DFT results

Calculations on the asymmetric 52.2° Σ75 CSL boundary (3 -4 0)/(2 -11 10) decorated with fluorine in NiAl (structure type CsCl) (lowest arrangement found, 3.25 solute atoms per nm²) with PBEsol + Landauer transport (remark: the same calculation in r2SCAN missed its lab check on pure metals' clean boundaries; the solute changed the boundary's structure; a lower structure may exist; may not be converged) yield a solute-induced increase in specific grain boundary resistance of 0.215 fΩ m², a resistance–area product (RA) of 0.903 fΩ m², an average electron reflection coefficient, incident from the (3 -4 0) grain of 48.1 %, an average electron reflection coefficient, incident from the (2 -11 10) grain of 48.5 % and a Landauer conductance per unit area of 0.5346 ×10¹⁵ S/m².
Calculations on a H–Te defect pair (H_{i}–Te_{Si}) in silicon-I (charge +1, C3v symmetry, atom: the defect's H, with 1 Si as neighbours) with r2SCAN yield a largest eigenvalue of the on-site force-constant matrix (all other atoms held fixed) of 13.7 eV/Å², a middle eigenvalue of the on-site force-constant matrix with all other atoms held fixed of 2.36 eV/Å², an on-site IFC (softest axis, other atoms fixed) of 2.30 eV/Å² and a harmonic ZPE(H) − ZPE(D) of 63 meV.
With r2SCAN, we obtain for an O atom (bonded to 3 In and 1 Zn; 3.39 Å from the defect) at an O vacancy (charge 0; the missing O was bonded to 3 In and 1 Zn; nearest metals In at 1.7 Å, In at 1.8 Å, In at 2.7 Å, Zn at 2.7 Å and In at 3.6 Å) in amorphous 5:1:3 indium-gallium-zinc oxide (remark: such values missed their lab check; a learned potential made the glass; the sign means little, as η is near 1) a ¹⁷O quadrupolar coupling constant C_Q of 2.23 MHz and a quadrupolar asymmetry parameter η_Q of 0.93.
Calculations on layered hexagonal AlN alloyed with Y (16.7% of the cation sublattice), flat layers imposed (wz (0001) in-plane lattice, ε_∥ = -3%, 1 SQS, Al40Y8N48) with LDA (remark: not checked against measurements) yield a relative energy with respect to the wurtzite film of 558.8 meV per formula unit.
Calculations on an O atom (bonded to 1 In, 2 Ga and 1 Zn; 3.44 Å from the defect) at an O vacancy holding one H (charge +1; as H on metal; the missing O was bonded to 3 In and 1 Ga; nearest metals In at 1.9 Å, In at 2.1 Å, Ga at 2.4 Å, In at 2.4 Å and Ga at 3.3 Å) in am-InGaZnO4 with HSE06 on r²SCAN geometries (remark: such values missed their lab check; a learned potential made the glass; includes a lasting rearrangement of the glass) yield a ¹⁷O quadrupolar coupling constant C_Q of 2.89 MHz.
With r²SCAN-D4//PBE0-D3(BJ), we obtain for the gas-phase reaction P(NEtMe)3 → PH(NEtMe)2 + MeN=CHMe (remark: not checked against measurements) a ΔH_298K for the reaction of 90.7 kJ mol⁻¹.
Calculations on WCoB (Pnma, orthorhombic) (relaxed using the r2SCAN functional, b the shortest axis and c the longest) with PBEsol yield a ballistic conductance per unit area across the (111) plane of 0.219 ×10¹⁵ S/m².
Calculations on the reaction Hf(MeCp)2Me(OMe) → C14H19HfO* + H* (by C-H scission; Hf(MeCp)2Me(OMe) = methoxo(methyl)bis(methylcyclopentadienyl)hafnium) at a full inhibitor layer of butanal (bound by butanal → C4H7O* + ½ H2; 3.8 per nm²) on bare Ru(0001) slab (supercell area 1.57 nm², p_gas = 10 Pa) with transition-state theory on rev-vdW-DF2//r²SCAN+rVV10 (remark: not checked against measurements; a product has no bond to the surface, and might desorb; assumes that the H is carried off; the inhibitors move aside, over an unknown barrier; with estimated vibrations) yield a log₁₀ of the net reaction rate per surface site (s⁻¹) at 150 °C, side reactions ignored of -14.9, a log₁₀ of the net reaction rate per surface site (s⁻¹) at 250 °C, side reactions ignored of -12.9 and a log₁₀ of the net reaction rate per surface site (s⁻¹) at 350 °C, side reactions ignored of -11.5.
Calculations on interstitial H in amorphous In-Ga-Zn oxide (In:Ga:Zn = 2:1:2) (mean over sites) with HISS (remark: a learned potential made the glass; not checked against measurements; only 4 of 28 sites gave a value; in r2SCAN it would probably ionise first at some sites; a larger cell would probably lower r2SCAN's barrier at most sites) yield a lowest activation energy for one-step transfer of H from metal to oxygen forming OH, charge -1 of 1.82 eV.
With harmonic transition-state theory on RPBE//rev-vdW-DF2, we obtain for Nb(CH3)Cl2(a) → Nb(CH3)Cl(a) + Cl(a) on the Si-terminated (10-12) face of NbSi2 a base-10 logarithm of the per-site reverse rate constant in s⁻¹ at 300 °C and unit coverages of 7.8.
Calculations on Si (Fd-3m) doped with 0.463 at.% substitutional Te (2.3×10²⁰ cm⁻³) (neutral dopants on a regular lattice, r2SCAN cell of the dopant-free crystal) with r2SCAN (remark: not checked against measurements) yield a calculated strain-induced band-gap shift (dopant lattice strain only) of 0.004 eV.
Calculations on Pt–CO bond cleavage in gas-phase Pt(CO) with CCSD(T)//ωB97X-D3(BJ) (remark: not checked against measurements; includes a large, rough spin-orbit shift; a ground state's spin is unsure) yield a ΔE_diss(0 K) of 2.87 eV.